Computed values

clean Si(111)-2×2 with adatoms, band of the antisymmetric Si-H stretch of SiH3 bonded to Si (one mode per cell) at the reacting site after the step Si2H6(g) → Si2H5* + H* (at an adatom and the nearest rest atom (bare Si and bare Si)), 1.5 nm² cell by r2SCAN+rVV10 (remark: not checked against measurements; this method's intensities are noisy on Si and Ge, and weak ones by twofold or more; the product may have lower forms) → infrared intensity per cell for polarization perpendicular to the surface 45 km/mol